Computed values

compound, symmetry, system, theory, remark, result
YZrSb, P4/nmm, -, r2SCAN, -, volume 25.5 Å³/atom
VTi2Si2, P4/mbm, "+1% [110] uniaxial strain, lateral dimensions fixed", r2SCAN, -, lowest optical phonon at the zone centre (negative if imaginary) 147.2 cm⁻¹
GaMgSrGe2, I-4m2, -, OFR2, -, density of states within about 0.2 eV of the Fermi level 0.320 states/eV per atom
Fe7Mn, Fm-3m, -, HSE03, without LO-TO splitting, top optical phonon 310 cm-1